According to HSE06 on r²SCAN geometries, a Ga atom (neighbours O at 1.81, 1.86, 1.87 and 1.88 Å; nearest metal Zn at 3.00 Å; 4.55 Å from the defect) at an O vacancy (charge +1; the missing O was bonded to 2 In and 1 Zn; nearest metals In at 2.1 Å, Zn at 2.4 Å, Zn at 2.8 Å, Zn at 3.7 Å and Ga at 4.0 Å) in amorphous InGaZnO4 of low density (4.75 g/cm³) (remark: a learned potential made the glass; this form is never the stable one in HSE06) has a net s spin on the atom (in its PAW sphere) of 0.004 electrons, a net p spin on the atom (in its PAW sphere) of 0.006 electrons and a net d spin on the atom (in its PAW sphere) of 0.002 electrons.
At the r2SCAN meta-GGA level, a Zn atom (neighbours O at 1.88, 1.88 and 1.91 Å; nearest metal Ga at 2.75 Å; 1.91 Å from the defect) at an O vacancy (charge +1; the missing O was bonded to 2 Ga and 1 Zn; nearest metals Ga at 1.8 Å, Zn at 1.9 Å, Ga at 2.2 Å, Ga at 2.7 Å and Zn at 3.3 Å) in gallium zinc oxide (amorphous, 2 Ga per 1 Zn) (remark: a learned potential made the glass; this form is never the stable one in HSE06) shows a net s spin on the atom (in its PAW sphere) of 0.010 electrons, a net p spin on the atom (in its PAW sphere) of 0.031 electrons and a net d spin on the atom (in its PAW sphere) of 0.025 electrons.
According to LAK on r²SCAN geometries, a Ga atom (neighbours O at 1.83, 1.84 and 1.88 Å; H at 1.60 Å; nearest metal Ga at 3.10 Å; 1.6 Å from the defect) at an O vacancy holding one H (charge 0; as H on metal; the missing O was bonded to 2 In and 2 Ga; nearest metals Ga at 1.9 Å, Ga at 2.1 Å, In at 2.2 Å, In at 2.6 Å and Ga at 3.4 Å) in indium gallium oxide (amorphous, 2 In per 1 Ga) (remark: a learned potential made the glass; the structure isn't a minimum in HSE06; it may ionize in a larger cell; this form is never the stable one in HSE06) has a net s spin on the atom (in its PAW sphere) of 0.019 electrons, a net p spin on the atom (in its PAW sphere) of 0.024 electrons and a net d spin on the atom (in its PAW sphere) of 0.002 electrons.
According to HSE06 on r²SCAN geometries, an In atom (neighbours O at 2.13, 2.16, 2.20, 2.21, 2.21 and 2.25 Å; nearest metal Zn at 3.03 Å; 6.15 Å from the defect) at an O vacancy holding one H (charge 0; as H on metal; the missing O was bonded to 1 In and 2 Ga; nearest metals Ga at 1.7 Å, Ga at 2.1 Å, In at 3.0 Å, Ga at 3.2 Å and Ga at 3.3 Å) in amorphous In-Ga-Zn-O (In:Ga:Zn = 1:4:1) (remark: a learned potential made the glass; it may ionize in a larger cell; this form is never the stable one in HSE06) has a net s spin on the atom (in its PAW sphere) of 0.003 electrons, a net p spin on the atom (in its PAW sphere) of 0.001 electrons and a net d spin on the atom (in its PAW sphere) of 0.000 electrons.
At the LAK on r²SCAN geometries level, a Ga atom (neighbours O at 1.81, 1.82, 1.84 and 1.92 Å; nearest metal Ga at 2.95 Å; 2.69 Å from the defect) at an O vacancy with two H 3.8 and 4.0 Å away (charge +1; as unbonded H and H on metal; the missing O was bonded to 3 Ga; the metals nearest to the vacant site are Ga at 1.7 Å, Ga at 2.1 Å, Ga at 2.5 Å, Ga at 3.0 Å and Ga at 3.4 Å) in gallium zinc oxide (amorphous, 5 Ga per 1 Zn) (remark: a learned potential made the glass; this form is never the stable one in HSE06) shows a net s spin on the atom (in its PAW sphere) of -0.002 electrons, a net p spin on the atom (in its PAW sphere) of -0.004 electrons and a net d spin on the atom (in its PAW sphere) of -0.001 electrons.
At the r2SCAN meta-GGA level, an In atom (neighbours O at 2.13, 2.13, 2.14, 2.28 and 2.31 Å; nearest metal Zn at 2.97 Å; 2.2 Å from the defect) at an O vacancy with one H 2.0 Å away (charge 0; as H on metal; the missing O was bonded to 2 In and 2 Zn; the metals nearest to the vacant site are Zn at 1.9 Å, In at 2.0 Å, In at 2.2 Å, Zn at 3.0 Å and Zn at 3.3 Å) in indium zinc oxide (amorphous, 1 In per 2 Zn) (remark: a learned potential made the glass; it may ionize in a larger cell; this form is never the stable one in HSE06) shows a net s spin on the atom (in its PAW sphere) of 0.019 electrons, a net p spin on the atom (in its PAW sphere) of 0.019 electrons and a net d spin on the atom (in its PAW sphere) of 0.007 electrons.
According to HSE06 on r²SCAN geometries, an In atom (neighbours O at 2.06, 2.12, 2.18 and 2.27 Å; nearest metal Zn at 2.75 Å; 2.03 Å from the defect) with the most spin in its sphere at an O vacancy holding one H (charge 0; as H on metal; the missing O was bonded to 2 In and 2 Zn; nearest metals Zn at 1.9 Å, In at 2.0 Å, In at 2.0 Å, Zn at 2.3 Å and Zn at 3.1 Å) in amorphous In-Ga-Zn oxide (In:Ga:Zn = 5:1:6) (remark: a learned potential made the glass; it may ionize in a larger cell; this form is never the stable one in HSE06) has a net s spin on the atom (in its PAW sphere) of 0.094 electrons, a net p spin on the atom (in its PAW sphere) of 0.060 electrons and a net d spin on the atom (in its PAW sphere) of 0.011 electrons.
At the LAK on r²SCAN geometries level, an H atom (neighbours Zn at 1.63 Å (which has 2 O), Zn at 1.69 Å (3 O); nearest O at 2.59 and 2.66 Å) at an O vacancy holding one H (charge 0; as H on metal; the missing O was bonded to 1 Ga and 3 Zn; nearest metals Zn at 1.6 Å, Ga at 1.8 Å, Zn at 2.2 Å, Zn at 2.7 Å and Zn at 3.5 Å) in amorphous In-Ga-Zn oxide (In:Ga:Zn = 1:3:6) (remark: a learned potential made the glass; this form is never the stable one in HSE06) shows a net s spin on the atom (in its PAW sphere) of 0.038 electrons.